- InAuPtTe<sub>3</sub> in Cmcm: r²SCAN+rVV10 interband ε<sub>2</sub> at 0.5 eV 64, interband ε<sub>2</sub> at 0.75 eV 61, interband ε<sub>2</sub> at 1 eV 41, interband ε<sub>2</sub> at 1.25 eV 35, interband ε<sub>2</sub> at 1.5 eV 33, interband ε<sub>2</sub> at 2 eV 20
- C7H6N4Zn in C2/c: r²SCAN+rVV10 in-plane electron effective mass 2.7 m_e, electron effective mass for density of states calculations 2.4 m_e, conduction-band effective DOS at 300 K 9.1e+19 cm^-3, gap to the next-higher conduction band 0.13 eV, hole effective mass m<sub>p</sub>* 6.2 m_e, effective mass of holes within the layers 4.6 m_e